compound	space group	observed	theory	G [GPa]	Young's modulus E [GPa]
Ba2ZrTiO6	Fm-3m	-	DFT (r2SCAN)	108	267
Bi2MnO6	P312	-	DFT (r2SCAN)	58	153
MnSi2B12	Pnma	-	DFT (r2SCAN)	142	335
Fe2O3	Pmma	Fe2O3 (hematite, R-3c): shear modulus 91 GPa (298 K), Young's modulus 200 GPa (approximate)	r2SCAN+U	59	157
TaNbOs6	P-6m2	-	DFT (r2SCAN)	127	339
bcc Fe	-	shear modulus 80 GPa (99.9+% purity), Young's modulus 211 GPa (ferrite (bcc), 293 K, dynamic technique)	DFT (r2SCAN)	66	177
Ti2MoFe6	P63/mmc	-	DFT (r2SCAN)	96	242
θ-TaN	-	TaN (hcp): Young's modulus 575.6 GPa	DFT (r2SCAN)	258	625
Ho8Ir24B5	Pm-3m	-	DFT (r2SCAN)	130.2	332
Co3Pt7	C2/m	-	DFT (r2SCAN)	96	255
Ti2Co3CuIn2	Pn-3m	-	DFT (r2SCAN)	75	192
CoNi2B3	Cmcm	-	DFT (r2SCAN)	136	353
LiFeGeO4	C2221	-	r2SCAN+U	25	65
CaLaMnC2	Pnma	-	DFT (r2SCAN)	43	108
Ag2SnTe3	Fddd	-	r2SCAN+rVV10	22	60
HfMnCo2B2	P6/mmm	-	DFT (r2SCAN)	152	378
Fe3O4	P41	Fe3O4 (magnetite, Fd-3m): Young's modulus 230.8 GPa (isotropic mean value for mineral); Fe3O4 (magnetite, inverse spinel, Fd-3m): shear modulus 60.3 GPa (single crystal, Voigt-Reuss-Hill average from single-crystal constants, GHz ultrasonic interferometry)	r2SCAN+U	68	183
Tl3MnO6	Ibca	-	r2SCAN+U+rVV10	39	108
P2SeS4	C2	-	DFT (r2SCAN)	9	21
MoCoSi	Imma	-	DFT (r2SCAN)	175	435
Sr2LaTaO6	P21/c	-	DFT (r2SCAN)	59	155
Sc2Mn3Co	P63/mmc	-	DFT-PBEsol	68	182
Co2PdZn2	I4/mmm	-	DFT-PBEsol	63	169
CaMg15Si8	R3m	-	DFT (r2SCAN)	42	99
Co2SiO4	Fd-3m	Co2SiO4 (olivine, Pnma): shear modulus 62 GPa (single crystal, 298 K, Hill average of single-crystal constants, resonance)	r2SCAN+U	90	236
Sc9Ti16N30	C2/m	-	DFT (r2SCAN)	140	337
Fe5B2P	I4/mcm	-	DFT (r2SCAN)	123	308
Mo2TcO8	C2/m	-	r2SCAN+U	26	60
PbMg2O4	Imma	-	DFT (r2SCAN)	64	164
KInSe2	C2/c	-	r2SCAN+rVV10	8	23
MgOs2O6	Pbcn	-	DFT (r2SCAN)	82	211
FeB2	Pnma	-	DFT (r2SCAN)	255	608